Simulation summary

We ran r2SCAN meta-GGA on Hg4STe3 (Cm) and found that its mean Te–neighbor distance (4 nearest neighbors) is 2.831 Å.

We ran r2SCAN meta-GGA on As4Se3TeTi4 (C2) and found that its mean Te–neighbor distance (4 nearest neighbors) is 2.781 Å and its mean Se–neighbor distance (4 nearest neighbors) is 2.702 Å.

We ran r2SCAN meta-GGA on CdMg2Se2Te (P21) and found that its mean Te–neighbor distance (4 nearest neighbors) is 2.799 Å and its mean Se–neighbor distance (4 nearest neighbors) is 2.613 Å.

When Cd4Hg2SSe2Te3 (C2) is calculated with HSE06 hybrid DFT, the mean Te–neighbor distance (4 nearest neighbors) is 2.820 Å and the mean S–neighbor distance (4 nearest neighbors) is 2.592 Å.

We ran r2SCAN meta-GGA on MgS2SeTeZn3 (Amm2) and found that its mean Te–neighbor distance (4 nearest neighbors) is 2.618 Å.

When Be4SeTe3 (Amm2) is calculated with r2SCAN meta-GGA, the mean Te–neighbor distance (4 nearest neighbors) is 2.437 Å.

We ran HSE06 hybrid DFT on Hg2MgS2Te2Zn (Fmm2) and found that its mean Te–neighbor distance (4 nearest neighbors) is 2.745 Å.